NaK₁₆Rb₁₆O₈Cl₁₅ (No. 3); DD-r2SCANH with spin-orbit coupling; computed band gap: 2.78 eV
Mg2HgAl2Se6 (C2); r2SCAN; ρ: 4.45 g/cc; cohesive energy per atom: 3.43 eV/atom